compound, space group, functional, remark, magnetic moment per atom [Bohr magnetons per atom]
Ag2HgSnTeSe3, "P1, #1", r²SCAN+rVV10, -, 0.00
La5Pt2O12, "C2/m, #12", DFT-r2SCAN, the magnetic order is undecided, 0.05
NiRh2F9, "P321, #150", DFT-r2SCAN, -, 0.25
AgSn2Sb3, "Immm, #71", DFT-r2SCAN, -, 0.00
NaUCl6, "R3, #146", r²SCAN+rVV10, the magnetic order is undecided, 0.12
Ga3Nb12AsO36, "Cm, #8", r²SCANh, -, 0.00
BaCdCl4, "P4/nbm, #125", r²SCAN+rVV10, -, 0.00
Mg3Zn12SnSe16, "I-4m2, #119", r²SCANh, -, 0.00